| formula | case | theory | remark | result |
|---|---|---|---|---|
| hydroxylated monoclinic ZrO2(001), with 7.5 bridging OH per nm² | C atom (in C9H21O3Ti; bonded to 3 H and C; one of 6 alike) of the adsorbed product of the step O-H* + Ti(OiPr)4 → O-Ti(OiPr)3* + iPrOH, coverage 0.93 per nm² | PBEsol ΔSCF on r2SCAN+rVV10 geometries | its lab check passed, but had no case like this; the product may have lower forms | core-level C 1s binding energy (from the vacuum level of the adsorbate-free surface, calibrated to one measured line) 289.67 eV |
| uncovered, distorted (100) face of TaN in its cubic phase | C atom (bonded to 3 H and N; one of 6 alike) of intact adsorbed ZrCp(NMe2)3, coverage 0.65 per nm² | r2SCAN ΔSCF on r2SCAN+rVV10 geometries | its lab check passed, but had no case like this; the thin slab distorts; the surface is metastable, as it has a lower form; the slab is probably too thin, so it may be 0.4 eV off | core-level C 1s binding energy (from the Fermi level, calibrated to one measured line) 286.14 eV |
| wurtzite ZnO(101̄0) fluorinated to 11.9 F/nm² | C atom (bonded to 3 H and N; one of 2 alike) of intact adsorbed SiMe3(NMe2), coverage 0.75 per nm² | PBEsol ΔSCF on r2SCAN+rVV10 geometries | its lab check passed, but had no case like this; the surface is metastable, as it has a lower form; a bond of the surface opens | core-level C 1s binding energy (from the vacuum level of the adsorbate-free surface, calibrated to one measured line) 292.07 eV |
| bare monoclinic HfO2(-111) | C atom (bonded to 3 H and S) of intact adsorbed MeSH, coverage 0.76 per nm² | r2SCAN ΔSCF on r2SCAN+rVV10 geometries | its lab check passed, but had no case like this; at best metastable, as a reacted form is lower | core-level C 1s binding energy (from the vacuum level of the adsorbate-free surface, calibrated to one measured line) 290.96 eV |
| beta-Si₃N₄ (0001) (clean surface) | C atom (bonded to 2 H and C, and to Si of the surface) of intact adsorbed C2H4, coverage 0.67 per nm² | HSE06 ΔSCF on r2SCAN+rVV10 geometries | its lab check passed, but had no case like this; the surface is metastable, as it has a lower form | core-level C 1s binding energy (from the vacuum level of the adsorbate-free surface, calibrated to one measured line) 289.41 eV |
| bare Mo(110) surface | C atom (bonded to H and 2 C, and to Mo of the surface; one of 2 alike) of intact adsorbed CpH, coverage 0.89 per nm² | PBEsol ΔSCF on r2SCAN+rVV10 geometries | its lab check passed, but had no case like this | core-level C 1s binding energy (from the Fermi level, calibrated to one measured line) 284.53 eV |
| amorphous Si₂N₂O surface bearing 1.7 NH₂, 3.4 OH and 3.4 NH nm⁻² | C atom (bonded to O and 2 C, and to N of the surface) of intact adsorbed acetone, coverage 0.85 per nm² | PBEsol ΔSCF on r2SCAN+rVV10 geometries | its lab check passed, but had no case like this; one small patch, and a learned potential made the glass; the surface is metastable, as it has a lower form | core-level C 1s binding energy (from the vacuum level of the adsorbate-free surface, calibrated to one measured line) 292.70 eV |
| SiO₂(101) (α-cristobalite, single SiOH: 4.9 nm⁻²) | C atom (in C12H14O3Y; bonded to H, O, 2 C and Y) of the adsorbed product of the step O-Y(MeCp)2* + O3 → O-Y(MeCp)(MeCpO3)* (earlier: Y(MeCp)3 binds at O-H and loses MeCp as MeCpH), coverage 0.61 per nm² | PBEsol ΔSCF on r2SCAN+rVV10 geometries | its lab check passed, but had no case like this; the product may have lower forms | core-level C 1s binding energy (from the vacuum level of the adsorbate-free surface, calibrated to one measured line) 291.59 eV |